Calculated properties

1. Y$_{2}$RhZn$_{16}$ in R3m, No. 160: r2SCAN absorption of a small sphere in water (400 to 700 nm) 14 μm²/μm³, absorption of a small sphere in water (700 to 1350 nm) 4.3 μm²/μm³